First-principles data

DFT (r2SCAN) predicts that Sr3Cu2Zn4 [C2/m] has a main component V_zz of the EFG tensor at Cu of 3.30 ×10²¹ V/m², a Cu-site field-gradient asymmetry parameter of 0.93, a modulus of the copper nuclear quadrupole coupling e²Qq/h of 17.6 MHz and a highest-frequency Cu NQR line of 9.98 MHz.